Computed values

| Compound | Space group | measured | Method | Result |
|---|---|---|---|---|
| trigonal PaO<sub>2</sub>F | P-3m1, trigonal | - | r²SCAN+rVV10 | density 8.32 g/cm³; energy above competing phases 27 meV/atom; cohesive energy 7.25 eV/atom |
| orthorhombic S<sub>8</sub>O | Cmc2<sub>1</sub>, orthorhombic | S8O (Pca21): density = 2.13 g/cm³ | r²SCAN+D4 | density 1.94 g/cm³; energy above competing phases 68 meV/atom |
| trigonal LiMgGaF<sub>6</sub> | P-31c, trigonal | - | r²SCAN | bulk modulus 97 GPa |
| tetragonal LiLaO<sub>2</sub> | I4<sub>1</sub>/amd, tetragonal | - | r²SCAN | magnetic moment 0.00 μB per atom |